First-principles data

According to r2SCAN+rVV10, the etch step *NH2 + *NH → *N + NH3(g) (NH3 forming from NH2 and a neighbouring NH; once the site has reacted with 3 HF) on unpassivated ZrN(100) surface (in-plane supercell area: 1.36 nm2) (remark: not checked against measurements; a better way to the gas may need less; a higher saddle may lie on the way; its electronic state is in doubt; the initial surface may have a lower form; the saddle covers only a later part of the step) has an overall energy barrier, desorption included (largest energy rise from any state to any later state) of 1.60 eV. At the RPBE//r2SCAN+rVV10 level, the reaction O-H* + In(acac)3 → O-In(acac)2* + Hacac (first ligand exchange) on hydroxylated α-Al2O3(0001), with 15.3 bridging OH per nm² (1.37 nm² cell) (remark: not checked against measurements) shows a pre-reaction adsorption energy (negative = energetically favorable) of 1.19 eV, an overall reaction energy ΔE (isolated reactants → isolated products) of 1.41 eV, a ΔE_rxn (separated reactants → separated products, best site found) of 1.06 eV, a reaction energy ΔE from non-interacting reactants to adsorbed products, desorption not included of 2.19 eV and a gaseous product desorption energy of -0.78 eV. At the HSE06 on r2SCAN geometries level, an In atom (with a share of the trapped electrons; neighbours O at 2.15, 2.23, 2.29 and 2.31 Å; nearest metal Zn at 2.72 Å; 1.51 Å from the defect) at an O vacancy (charge 0; the missing O was bonded to 2 In and 2 Zn; nearest metals In at 1.5 Å, Zn at 1.8 Å, Zn at 2.2 Å, Ga at 3.0 Å and In at 3.1 Å) in amorphous multicomponent oxide with In, Ga and Zn cations in a mole ratio of 1:1:4 (remark: such values missed their lab check, which had only other elements; a learned potential made the glass) shows a ¹¹⁵In C_Q of -261 MHz and an asymmetry ηQ of the quadrupole coupling tensor of 0.57. According to HISS, a Zn-on-Ga antisite next to a N-on-O substitution (ZnGa–NO) in InGaZnO4 (indium gallium zinc oxide) [P2/m] (ordered-cation cell, O site, neighbours 1 Ga + 3 In, d_avg = 2.15 Å, M = 1 μB (q = +3), M = 2 μB (q = +2), metastable at q = +2) (remark: it has rearranged away from the named sites; an unsure charge correction; such barriers missed their lab check, and real ones can be far lower) has a classical hole capture barrier at charge +2 from the configuration coordinate diagram of 1.12 eV. At the HSE06 level, O interstitial in amorphous In-Ga-O (In:Ga = 1:5) (site whose q = 0 relaxed structure is a peroxide, cation distances 1.97 Å (Ga) and 2.01 Å (Ga) for one O, 1.95 Å (Ga) and 2.23 Å (In) for the other) (remark: a learned potential made the glass; not checked against measurements, and a related check on crystals missed; the RPA puts such levels lower in energy; one site in one model) shows an E_CBM - E(0/−2) of 1.18 eV. According to r2SCAN, In2O3 (Ia-3) with P on 6.25% of the In sites (1.9×10²¹ cm⁻³) (periodic array of neutral dopants, site beside 6 O, at the undoped r2SCAN lattice, site symmetry 2, no spin-orbit coupling) (remark: not checked against measurements; the host is distorted throughout the cell) has an EF − EC (rigid-band approximation, undoped host at the same electron concentration) of 2.309 eV and a g(EF) of the undoped host in the rigid-band model at equal electron concentration of 3.8e+21 per eV per cm³. According to HSE06 on r2SCAN geometries, an In atom (bonded to 6 O; 3.97 Å from the defect) at interstitial H (charge -1; as a hydroxyl; nearest metals Zn at 2.3 Å, Zn at 2.4 Å, Ga at 2.5 Å, Ga at 2.6 Å and Zn at 2.7 Å) in amorphous In-Ga-Zn oxide (In:Ga:Zn = 2:3:1) (remark: such values missed their lab check, which had only other elements; a learned potential made the glass; metals trap two of the electrons, and in HSE06 such forms are almost never as stable as charge +1) has a ¹¹⁵In C_Q of -246 MHz. According to r2SCAN on HSE06 geometries, substitutional Mg next to substitutional B (MgC–BC) in diamond (C) (charge 0, spin 1/2, about Cs symmetry, nucleus: B with 3 C at 1.52 Å and 1 Mg at 1.88 Å, part of the defect, 3.24 Å from the atom with the most spin) (remark: in a test radical the isotropic part was over 25% off the all-electron value) has an isotropic hyperfine parameter a for ¹¹B of -5.15 MHz and an axial part b of the boron-11 hyperfine tensor (where A∥ = a + 2b) of 0.57 MHz. According to RPBE on rescaled r2SCAN geometries, a free-standing wire, 1.51 nm across and running along [001], of TiSi2 (titanium silicide) [Cmcm] (45-atom Ti15Si30 repeat unit, axial transport at 300 K) (remark: not checked against measurements) has a ballistic Landauer conductance of 5.65 G₀, a conductance per unit cross-section in the ballistic limit of 0.240 ×10¹⁵ S/m², an area-normalized ballistic conductance relative to bulk of 0.656, a (σ/τ)/(σ/τ)_bulk at equal constant τ of 0.320 and a G↑/(G↑ + G↓) in the ballistic limit (↑ = majority spin) of 51 %. At the r2SCAN ΔSCF level, a metal with a share of the trapped electrons at an O vacancy holding one H (charge -1; with two electrons trapped on metals) in amorphous multicomponent oxide with In, Ga and Zn cations in a mole ratio of 3:1:1 (remark: not checked against measurements; a learned potential made the glass; without the cell's charged background, about 0.2 eV higher per unit of positive charge; most sites may ionize in a larger cell; some sites include a lasting rearrangement of the glass; most sites are probably less stable than at charge +1) shows an average In 3d chemical shift at 33 indium sites from the mean indium binding energy in the defect-free film of -0.42 eV, a ΔEB(In 3d) relative to the In average in the defect-free film (minimum of 33 In sites) of -0.98 eV, a highest In 3d core-level shift among 33 In sites, relative to the mean In 3d binding energy of the defect-free film of -0.07 eV, an In 3d ⟨ΔEb⟩ over the 7 sites with bonds to 3 O (zero at the mean In binding energy of the film without defects) of -0.62 eV, an In 3d ⟨ΔEb⟩ over the 21 sites with bonds to 4 O (zero at the mean In binding energy of the film without defects) of -0.39 eV and an In 3d ⟨ΔEb⟩ over the 3 sites with bonds to 5 O (zero at the mean In binding energy of the film without defects) of -0.33 eV. At the PBEsol level, the band of the antisymmetric W-F stretch of F bonded to Mo and W (2 modes per cell) at the reacting site before the step WF5* → WF4* + F* (earlier: WF6 dissociates at its bond to F) on bare Mo(110) (1.1 nm² cell) (remark: such values missed their lab check in r2SCAN+rVV10) shows an intensity-weighted mean harmonic frequency of 499 1/cm. At the HSE06 level, the B self-interstitial (B_i) in cubic BN (spin magnetic moments of 0 and 1 μB in charge states +1 and 0, respectively, metastable in charge state +1) (remark: the carrier changes its orbital on the way; one vibration describes it poorly; from an extrapolated curve; such barriers missed their lab check, and real ones can be far lower) shows a classical hole capture barrier at charge 0 from the configuration coordinate diagram of 0.99 eV. At the r2SCAN with semicore states level, an In atom (bonded to 6 O at 2.11 to 2.35 Å) (the higher in coupling of 2 such) in amorphous In2O3 (defect-free, quenched sample 5) (remark: such values missed their lab check, which had only other elements; a learned potential made the glass) shows a ¹¹⁵In C_Q of 231 MHz. At the r2SCAN level, a Ta-on-Zr substitution next to a Ge-on-Zr substitution (TaZr–GeZr) in baddeleyite (ZrO2) (net charge -1 e) shows an avg. Bader charge (2 Zr sites, 4.6 Å from defect center) of 2.66 e, an avg. Bader charge (2 Zr sites, 5.2 Å from defect center) of 2.66 e and a q_Bader(O) for one atom 5.6 Å from the defect center of -1.36 e. According to r2SCAN+rVV10, a bilayer of BiTeI (Te-Bi-I from the bottom) in AbC AbC stacking (anion positions in capital letters, lowest atomic plane first) (remark: not checked against measurements) has a VBM relative to the vacuum level above (at 0.24 of the way from Γ to K) of -6.144 eV, a VBM weight on layer 1 from the bottom of 7 %, a VBM weight on layer 2 from the bottom of 93 %, a vacuum-aligned CBM at the Gamma point (top-side vacuum reference) of -4.703 eV, a share of the CBM partial charge density in layer 1 from the bottom of 90 % and a share of the CBM partial charge density in layer 2 from the bottom of 10 %. At the PBEsol on rescaled r2SCAN geometries level, the bound O–vacancy pair, with the vacancy on the Al site, in Ti2AlN (titanium aluminum nitride) [P63/mmc] (remark: not checked against measurements) shows a log10 of the vacancy-to-host-atom ratio at which half of the oxygen is trapped at 100 °C of -10.0, a log10 of the vacancy-to-host-atom ratio at which half of the oxygen is trapped at 400 °C of -5.9 and a log10 of the vacancy-to-host-atom ratio at which half of the oxygen is trapped at 800 °C of -4.1.